DFT results

tetragonal tungsten trioxide (WO$_{3}$) [#129] | GLLB-SC | calculated E$_{g}$: 2.18 eV; vs lab value: WO3 (P21/c): band gap = 2.6 eV